{"compound": "wurtz-stannite Li2CdSiS4", "method": "DFT-r2SCAN", "hydrostatic piezoelectric coefficient [pC/N]": 0.8, "least principal strain coefficient in a field along the polar axis [pC/N]": -5.5, "largest piezoelectric shear coefficient [pC/N]": 11.6, "largest coupling of a shear thickness vibration [%]": 4.3}
{"compound": "Lu3Th", "space_group": "Pm-3m", "method": "r²SCAN with the coupling to phonons", "Sommerfeld coefficient γ in r2SCAN [mJ/(mol K²)]": 17.24}
{"compound": "KH2Cl3", "space_group": "Imm2", "system": "start: r²SCAN", "method": "G0W0 from r²SCAN", "least direct gap by G0W0 from r2SCAN [eV]": 8.91, "excess of the least direct gap over the band gap by G0W0 from r2SCAN [eV]": 0.00}
{"compound": "BiCl3", "space_group": "P63/m", "method": "DFT-HSE06", "computed band gap [eV]": 4.05}
{"compound": "SrBi2S4", "space_group": "R-3m", "method": "DFT-r2SCAN", "electronic permittivity": 8.38}
{"compound": "KPt3AlSi", "space_group": "P-6m2", "method": "DFT-PBE", "magnetic moment [μB per atom]": 0.00}
{"compound": "tetrarooseveltite (BiAsO4)", "method": "DFT-PBEsol", "density [g/cm³]": 7.64, "experiment": "density = 7.64 g/cm³ (tetrarooseveltite, scheelite type, from X-ray cell)"}
{"compound": "SrAlSiH", "space_group": "P-3m1", "method": "DFT-r2SCAN", "electronic permittivity by r2SCAN": 12.83}